r2SCAN predicts that AgAl3As2S2 [P-4m2] has a compression modulus of 72 GPa.
r2SCAN+U predicts that pyroxmangite (MnSiO3) has a compression modulus of 99 GPa. In the lab, MnSiO3 (clinopyroxene P21/c) shows a bulk modulus of 102 GPa.
r2SCAN+rVV10 predicts that tetragonal Hf2ZrGe3Sb2Te [No. 129] has a compression modulus of 105 GPa.
r2SCAN predicts that orthorhombic BaMg2Pd [No. 63] has a compression modulus of 33 GPa.
r2SCAN gives MgZnWO5 [C2/c] a compression modulus of 61 GPa.
r2SCAN gives BeAl4As4Te [Imm2] a compression modulus of 72 GPa.
r2SCAN predicts that monoclinic Sr23SiO24 [No. 8] has a compression modulus of 84 GPa.
r2SCAN+U predicts that monoclinic Al3VO6 [No. 11] has a compression modulus of 196 GPa.
r2SCAN+rVV10 predicts that tetragonal Cs3KAu2Br2 [No. 123] has a compression modulus of 19 GPa.
r2SCAN+rVV10 predicts that LSO (Lu2SiO5) has a compression modulus of 102 GPa. In the lab, it shows a bulk modulus of 135 GPa.
r2SCAN gives monoclinic Mn2Al3Si [No. 5] (spin polarization neglected) a compression modulus of 172 GPa.
r2SCAN+D4 gives trigonal Ir3Pt2Bi2Sb4 [No. 164] a compression modulus of 106 GPa.
r2SCAN+rVV10 gives monoclinic Ba7Hf4O13(O2)2 [No. 15] a compression modulus of 131 GPa.
PBEsol predicts that monoclinic Sr7Sn10As12 [No. 10] has a compression modulus of 46 GPa.
r2SCAN gives orthorhombic Tl2Ga2Se3S [No. 41] a compression modulus of 21 GPa.
r2SCAN gives tetragonal Ba2CeNbN4 [No. 129] a compression modulus of 91 GPa.